First-principles data

Task: estimate the r²SCAN+rVV10 result for free-standing TiO₂(100) (α-PbO₂-type parent phase, Pbcn, No. 60, thickness of 2 cation layers) (indexing cell: 4.5 × 5.5 × 4.9 Å, adsorbates: none) (remark: not checked against measurements; the film left that phase as it relaxed, and what it became depends on the search).
Answer: interlayer spacing between cation layers 1 and 2 (numbered from the surface, averaged over both faces) 2.173 Å

Q: What does r²SCAN+rVV10 give for a freestanding HfO₂ membrane with (001) faces and 6 cation layers, derived from the tetragonal P42/nmc polymorph (1 O removed from each face of the 25 Å² slab cell with 2 F added for each one, indexed using cell edges of 3.6, 3.6 and 5.2 Å) (remark: not checked against measurements; the film left that phase as it relaxed, and what it became depends on the search)?
A: The interlayer spacing between cation layers 1 and 2 (numbered from the surface, averaged over both faces) is 2.615 Å, the interlayer spacing between cation layers 2 and 3 (numbered from the surface, averaged over both faces) is 2.614 Å and the interlayer spacing between cation layers 3 and 4 (numbered from the surface, averaged over both faces) is 2.612 Å.

Task: estimate the r²SCAN+rVV10 result for a theta-Al₂O₃ (100) slab model (space group C2/m, 6 cation layers, no substrate) (Miller indices referred to a 11.8 × 2.9 × 5.6 Å cell, 2×1 surface cell, 2 H₂O adsorbed per 33 Å² cell on each surface) (remark: not checked against measurements).
Answer: interlayer spacing between cation layers 1 and 2 (numbered from the surface, averaged over both faces) 2.848 Å, interlayer spacing between cation layers 2 and 3 (numbered from the surface, averaged over both faces) 2.873 Å and interlayer spacing between cation layers 3 and 4 (numbered from the surface, averaged over both faces) 2.842 Å

Task: estimate the r²SCAN+rVV10 result for an isolated slab with 6 metal-atom layers built from bulk ferroelectric Pca21 ZrO₂ in the (100) orientation (polar axis: c, adsorbed HF: 2 per face, cell area: 26 Å²) (remark: not checked against measurements).
Answer: interlayer spacing between cation layers 1 and 2 (numbered from the surface, averaged over both faces) 2.646 Å, interlayer spacing between cation layers 2 and 3 (numbered from the surface, averaged over both faces) 2.636 Å and interlayer spacing between cation layers 3 and 4 (numbered from the surface, averaged over both faces) 2.636 Å